Task: estimate the RPBE//r²SCAN+rVV10 result for the reaction Y-O-H* + InMe3 → Y-O-InMe2* + CH4 (next cycle's ligand exchange; following O-H* + YCp3 → O-Y(C5H5)2* + CpH and then O-Y(C5H5)2* + H2O → O-Y(C5H5)(OH)* + CpH and then O-Y(C5H5)(OH)* + H2O → O-Y(OH)2* + CpH; the grafted Y is bonded to three O and one OH of the surface) on (101) surface of α-cristobalite SiO<sub>2</sub> with 4.9 Q³ silanols per nm² (1.63 nm² cell) (remark: r2SCAN+rVV10 missed its lab check on barriers; a surface group had already gained or lost an atom, unlike in the equation; the reference surface relaxed to a lower form; the starting fragment isn't quite the equation's).
Answer: activation barrier (from the adsorbed state) 1.12 eV, transition-state energy (relative to the separated reactants) 1.03 eV and reverse barrier (from the adsorbed products) 1.32 eV

Task: estimate the r2SCAN result for Bi at the Σ19 (116)[1-10] symmetric tilt grain boundary in bcc Mo (one solute atom per 0.61 nm²) (remark: only its sign was checked against measurements).
Answer: Rice-Wang change in the work of separation per solute atom (negative if embrittling) (solute left where the cleavage finds it) -1.81 eV and change in the work of separation per area (solute left where the cleavage finds it) -0.47 J/m²